DFT results

Crystal; Case; Functional; Remark; Result
Br loss from MoO₂Br₂* to give MoO₂Br* and Br* on the Si-terminated (112) facet of tetragonal-phase MoSi₂ already carrying 12.1 O adatoms per nm²; surface cell area 1.24 nm²; rev-vdW-DF2; "this method puts whole depositions too far uphill; the surface itself rearranges; the layer rearranges into a higher form than its reference, and a lower one may exist; it may split as it lands; the layer has a lower arrangement that the search missed; may include a further rebuilding of the surface"; reaction energy E_rxn, non-interacting separate adsorbates 0.21 eV
amorphous SiO₂ surface with an OH density of 4.1 nm⁻²; reaction OH* + BuPO3H2 → O2P(OH)Bu* + H2O (BuPO3H2 = butylphosphonic acid), 1.45 nm² supercell; HSE06-D3(BJ)//r2SCAN+rVV10; "not checked against measurements; one patch of a glass that a learned potential made; the slab has a lower form"; "E(adsorbed products) − E(separated reactants) -1.35 eV; E(separated products) − E(separated reactants) -0.97 eV; energy cost of desorbing the volatile by-product 0.38 eV"
elementary step Al(C₂H₅)I₂* → Al(C₂H₅)I* + I* at the Al/Sc-terminated (111) surface of Al₃Sc; -; RPBE//rev-vdW-DF2; this method puts whole depositions too far uphill; reaction energy E_rxn, non-interacting separate adsorbates -0.20 eV
decomposition of MoNF₃* to MoF₃* + N* on the Mo/N-terminated (001) surface of β-Mo₂N; -; rev-vdW-DF2; this method puts whole depositions too far uphill; reaction energy E_rxn, non-interacting separate adsorbates 0.47 eV
SiH₂OC(CH₃)(CHC(CH₃)(O))* → SiH₂* + acac* on Cu(111); acac: acetylacetonate; rev-vdW-DF2; not checked against measurements; reaction energy E_rxn, non-interacting separate adsorbates 0.68 eV
conversion of adsorbed N₂H₄ and adsorbed iodine into adsorbed NH₂NH and adsorbed HI on Mo(111); -; optB88-vdW//rev-vdW-DF2; not checked against measurements; reaction energy E_rxn, non-interacting separate adsorbates 1.31 eV
the reaction (Cp)* → cyclo[CCHCHCHCH]* + H* on Ru(0001); -; RPBE//rev-vdW-DF2; not checked against measurements; reaction energy E_rxn, non-interacting separate adsorbates 0.40 eV
amorphous InGaZnO₄ surface with an OH density of 6.9 nm⁻²; "reaction O-H* + O-SiCl3* → (O)2SiCl2* + HCl (later ligand exchange; following O-H* + SiCl4 → O-SiCl3* + HCl; the grafted Si is bonded to one O of the surface), 1.16 nm² surface cell"; rev-vdW-DF2//r2SCAN+rVV10; "not checked against measurements; may be largely strain; one patch of a glass that a learned potential made"; "ΔE_rxn (separated products) 0.20 eV; E_rxn, adsorbed final state, no desorption -0.24 eV; energy needed to release the adsorbed product into the gas phase 0.43 eV"
the reaction CH2C(CH2)C(CH2)CH2* → CH2C(CH)C(CH2)CH2* + H* on Ru/Si-terminated CsCl-type RuSi(110); -; RPBE//rev-vdW-DF2; not checked against measurements; reaction energy E_rxn, non-interacting separate adsorbates 0.75 eV
elementary step AlCl₂* + * → AlCl* + Cl* on Rh(211); -; RPBE//rev-vdW-DF2; this method puts whole depositions too far uphill; reaction energy E_rxn, non-interacting separate adsorbates -0.59 eV
low-k organosilicate glass (SiCOH) with a 2:3 CH3:Si ratio (Si₂₇C₁₈O₄₅H₅₄ supercell); reaction Si-O + CH3OH → Si-OCH3 + H-O of one molecule with one Si-O bond, attack on Si bonded to 4 O, cleaving one typical 1.62 Å bond to O that bridges 2 Si at 139°; r2SCAN+rVV10; "this method missed its lab check on reaction energies; the glass is a bond-switching model"; reaction energy relative to the gas-phase molecule and the pristine glass (negative = exothermic) 0.01 eV
reaction SiN(CH₃)₂(a) → N(CH₃)₂(a) + Si(a) on Mo₅Si₃(110) (Si termination); -; optB88-vdW//rev-vdW-DF2; not checked against measurements; reaction energy E_rxn, non-interacting separate adsorbates 0.12 eV
amorphous Si₃N₄ film surface with NH₂ and NH site densities of 4.3 and 4.3 nm⁻², respectively; reaction N-H* + GeCl4 → N-GeCl3* + HCl, 1.16 nm² supercell; ωB97M-V//r2SCAN+rVV10; "not checked against measurements; its edge-sharing tetrahedra may be unusually reactive; one patch of a glass that a learned potential made; the slab has a lower form"; E(separated products) − E(separated reactants) -0.18 eV
surface decomposition of SiBr₄* to SiBr₃* + Br* on the Si termination of tetragonal-phase WSi₂(112); -; rev-vdW-DF2; not checked against measurements; reaction energy E_rxn, non-interacting separate adsorbates -1.69 eV
amorphous Al2O3 with 7.2 OH per nm²; "reaction O-H* + MoCl5 → O-MoCl4* + HCl at a full inhibitor layer of bis(dimethylamino)dimethylsilane (bound by SiMe2(NMe2)2 + H* → SiC4H12N* + C2H7N; 1.8 per nm²), 1.11 nm² cell"; r2SCAN+rVV10; "not checked against measurements; one patch of a glass that a learned potential made; the slab has a lower form"; "E(adsorbed products) − E(separated reactants) -1.07 eV; E(separated products) − E(separated reactants) -1.06 eV"
TaN(101̄1) surface reaction Ta(NH)F₂* → Ta(NH)F* + F* (ε phase, N-terminated slab); -; rev-vdW-DF2; this method puts whole depositions too far uphill; reaction energy E_rxn, non-interacting separate adsorbates -0.19 eV
H-Ge(100) surface (2×1, 1 H on each dimer atom); "etch step (*Ge)GeH3 + H(g) → *Ge• + GeH4(g) (H• breaking the last Ge-Ge back bond; once the site has reacted with 2 H2), 1.28 nm² surface cell"; rev-vdW-DF2//r2SCAN+rVV10; "not checked against measurements; may include the relief of strain in an etched pit"; "net energy change from isolated reactants to isolated products -1.58 eV; reaction energy ΔE_r (free reactants to adsorbed products, desorption excluded) -1.85 eV; energy required to desorb the volatile reaction product 0.27 eV"
amorphous HfO2 with 6.7 OH per nm²; "reaction O-H* + Hf(NMe2)4 → O-Hf(NMe2)3* + HNMe2 (Hf(NMe2)4 = tetrakis(dimethylamido)hafnium) at a full inhibitor layer of pyrrole (bound by pyrrole + OH* → C4H4N* + H2O; 3.3 per nm²), 1.19 nm² cell"; rev-vdW-DF2//r2SCAN+rVV10; "not checked against measurements; one patch of a glass that a learned potential made"; "E(adsorbed products) − E(separated reactants) 0.03 eV; E(separated products) − E(separated reactants) -0.67 eV"
reaction (Cp)* → CHCHCHCHCH* on Ni/Si-terminated NiSi(111); -; RPBE//rev-vdW-DF2; not checked against measurements; reaction energy E_rxn, non-interacting separate adsorbates 0.47 eV
conversion of adsorbed CH₃CH(CH₂)NC(CH₃)NCH(CH₃)CH₃ and adsorbed oxygen into adsorbed CH₃CH(CH)NC(CH₃)NCH(CH₃)CH₃ and adsorbed OH on Co(0001); -; rev-vdW-DF2; not checked against measurements; reaction energy E_rxn, non-interacting separate adsorbates 0.23 eV
amorphous fluorinated silicon oxide (SiOF) with 7 at.% fluorine (simulation cell Si₃₆F₈O₆₈); reaction Si-F + HBr → Si-Br + HF of one molecule with one Si-F bond, lowest value found among bonds of this type; PBE0-D3(BJ) on r2SCAN+rVV10 geometries; "the same calculation in r2SCAN+rVV10 missed its lab check on reaction energies; the glass is a bond-switching model"; ΔE_r (free gas + empty glass → reacted glass + free gaseous byproduct, < 0 if favorable) 0.33 eV
bond scission in adsorbed AlH₃(N(CH₃)₃) yielding the adsorbates AlH₃ and N(CH₃)₃ on the W(110) facet; -; optB88-vdW//rev-vdW-DF2; this method puts whole depositions too far uphill; reaction energy E_rxn, non-interacting separate adsorbates 0.48 eV
Ir(acac)2 + H → Ir(acac) + H(acac) (all species adsorbed on Ir(211)); Hacac: acetylacetone (enol), acac: acetylacetonate; RPBE//rev-vdW-DF2; this method puts whole depositions too far uphill; reaction energy E_rxn, non-interacting separate adsorbates -0.12 eV
2×1 reconstruction of Si(100) with one OH and one H coadsorbed on each dimer and OH at the same end of every dimer in a row; reaction O-H* + SiMe3(NMe2) → O-SiMe3* + HNMe2 (SiMe3(NMe2) = (dimethylamino)trimethylsilane), 1.18 nm² supercell; optB88-vdW//r2SCAN+rVV10; not checked against measurements; "E(adsorbed products) − E(separated reactants) -1.44 eV; E(separated products) − E(separated reactants) -1.02 eV; energy cost of desorbing the volatile by-product 0.42 eV"